Within r2SCAN-D4//ωB97X-D3(BJ), the gas-phase dissociative ionization e⁻ + SiMeCl → SiCl + CH3⁺ + 2 e⁻ (remark: not checked against measurements) is found to have a thermochemical threshold E_th(0 K) of 13.04 eV.
V_O defect in amorphous Ga-Zn oxide, Ga/Zn = 1/5 (structure 1, 150 atoms per cell, E_F = E_C, μ = ½E(O2)) was studied in HISS (remark: a learned potential made the glass; not checked against measurements), where its E_form,min + E_mig (long-range), charge +2 equals 5.36 eV.
Within ωB97M-V//ωB97X-D3(BJ), the gas-phase dissociation RhMe(CO)4⁻ → RhMe(CO)3⁻ + CO (remark: not checked against measurements; the ion is at best metastable) is found to have a dissociation energy at 0 K of 0.07 eV.
Within r2SCAN+rVV10, the reaction Si-CH3 + H2O → Si-OH + CH4 of one molecule with one Si-CH3 bond in porous carbon-doped oxide (SiCOH) with a methyl-to-silicon ratio of 2:3 (Si27C18O45H54 supercell) (product geometry after breaking one typical 1.84 Å bond that joined the target Si (neighbors: 3 O, 1 C) to the leaving C (neighbors: 3 H, 1 Si, angles to this bond 111°, 111° and 112°)) (remark: the glass is a bond-switching model) is found to have a Bader effective charge of the Si being attacked of 3.26 e and a partial charge (Bader) on the molecule's O of -1.44 e.
Within r²SCAN, (211) cleavage of Mo [Im-3m, no. 229] (cleaved between atomic layers spaced 1.29 Å apart) is found to have an areal density of broken bonds of 65.8 per nm² and a longitudinal elastic constant normal to the plane of 426 GPa.
Within LDA, rutile-structured TiO2 with Ti-site Si substitution (1 in 8 f.u.) ((110) film biaxially strained by +2%, P1 structure, indexed on the parent rutile cell with a ≤ b) (remark: not checked against measurements; for one orientation of the dopants) is found to have a unit-cell edge length a of 4.526 Å, a unit cell parameter b of 4.527 Å, a c of 2.952 Å, a volume per formula unit of 30.23 Å3 and a largest cell-angle deviation Δθ_max from 90° of 1.7 °.
the reaction TaH3Cp2* → TaH3(Cp)* + (Cp)* on Si-terminated TaSi2(10-12) was studied in rev-vdW-DF2 (remark: it probably has a faster way to split; DFT didn't follow the whole path), where its Ta-C separation at the saddle point for the dissociating bond equals 2.83 Å, its transition-state imaginary-mode wavenumber with immobile slab atoms, sign dropped equals 40 1/cm, its Bader charge on the adsorbate in the transition state (net) equals -0.70 e and its zero-point vibrational energy correction to the forward reaction barrier equals -0.06 eV.
Within CCSD(T)//ωB97X-D3(BJ), gaseous BHFCl (name: chlorofluoroborane) (remark: not checked against measurements; the ion is at best metastable) is found to have an electron affinity (adiabatic) of -0.31 eV and an E(neutral) − E(anion) at the anion's equilibrium geometry of 0.85 eV.
Bi on Si's site in beta-Si3N4 [P63/m] (net spin 1 μB at charge -2 and 0 μB at charge -3) was studied in HSE (remark: it has rearranged away from the named sites; such energies were too low in their lab check), where its Franck-Condon photoionization energy for electron release from charge -3 equals 2.06 eV and its vertical transition energy for radiative hole capture, initial charge state -3 equals 3.71 eV.
Within LAK on r2SCAN geometries, a Ga atom (bonded to 4 O; 2.43 Å from the defect) at interstitial H (charge -1; as a hydroxyl; nearest metals Ga at 2.4 Å, Zn at 2.5 Å, Zn at 2.5 Å, In at 2.6 Å and In at 3.1 Å) in low-density non-crystalline InGaZnO4 (mass density 5.24 g/cm³) (remark: such values missed their lab check; a learned potential made the glass; metals trap two of the electrons, and in HSE06 such forms are almost never as stable as charge +1; includes a lasting rearrangement of the glass) is found to have a ⁷¹Ga C_Q of 17.7 MHz.
Within transition-state theory on r2SCAN+rVV10, the reaction [C4H9O3P]H* + MoCl5 → [C4H9O3P]MoCl4* + HCl at a full inhibitor layer of butylphosphonic acid (bound by BuPO3H2 + OH* → PC4H10O3* + H2O; 3.4 per nm²) on a-TiO2 with a surface OH coverage of 4.1 per nm² (1.46 nm² periodic slab, gas held at 10 Pa) (remark: not checked against measurements; from a constrained structure, not a true saddle; one patch of a glass that a learned potential made; the products lie above the transition state; with estimated vibrations) is found to have an activation energy of the reaction from the adsorbed state, from the local Arrhenius slope at 400 °C of 0.44 eV, a base-10 logarithm of the Arrhenius A factor for reaction from the adsorbed precursor state in s⁻¹ at 400 °C of 11.2, a log10 k_fwd (k_fwd in s⁻¹, adsorbed reactant) at 400 °C of 7.9 and a log10 of the fraction of impinging molecules that react at 400 °C of -5.0.
one O atom on free-standing monolayer h-BN with a single B vacancy was studied in HSE06-D3(BJ) on r2SCAN+rVV10 geometries (remark: r2SCAN+rVV10 missed the one such barrier measured; a lower path may be missing; only between two bound sites, not for getting free; leaving the opening costs more; partly strain, at r2SCAN+rVV10's lattice constant), where its permeation barrier across the sheet relative to the landing site equals 0.44 eV.